Calculated properties

According to rev-vdW-DF2, CHC/Rh(111) (1.01 nm² cell) (remark: the surface itself rearranges) has a surface work function at 7.0 adsorbates/nm² of 4.08 eV, a Bader net charge per adsorbed species (mean) at 7.0/nm² of -0.43 e, a surface work function at 7.9 adsorbates/nm² of 4.22 eV, a Bader net charge per adsorbed species (mean) at 7.9/nm² of -0.40 e, a surface work function at 8.9 adsorbates/nm² of 3.92 eV and a Bader net charge per adsorbed species (mean) at 8.9/nm² of -0.40 e.

According to scalar-relativistic r2SCAN, an isolated pair of neutral He and V atoms (lowest electronic state found, relative to the separate atoms) (remark: not checked against measurements; r2SCAN's free V atom has a configuration that isn't the lowest in CCSD(T)) has an interaction energy ΔE_int at 1 Å of 12.79 eV, an interaction energy ΔE_int at 1.1 Å of 7.985 eV, an interaction energy ΔE_int at 1.2 Å of 4.908 eV, an interaction energy ΔE_int at 1.3 Å of 2.985 eV, an interaction energy ΔE_int at 1.4 Å of 1.806 eV and an interaction energy ΔE_int at 1.5 Å of 1.099 eV.

At the r2SCAN on HSE06 geometries level, V_O-V_Si in sinoite (Si₂N₂O) (charge -3, spin 1/2, about C1 symmetry, nucleus: N with 3 Si at 1.72 to 1.75 Å, 1.75 Å from the atom with the most spin) shows a ¹⁴N quadrupole coupling constant e²qQ/h of -2.20 MHz and a Voronoi spin population of the atom of 0.064 electrons.

At the PBEsol on rescaled r2SCAN geometries level, interstitial B in TiC (Fm-3m) (most stable site, B next to 4 C and 4 Ti, B taken from B2H6 with release of H2) (remark: not checked against measurements) shows a heat of solution without zero-point correction of 1.77 eV and a ZPE-corrected solution energy (ZPE from r2SCAN) of 1.46 eV.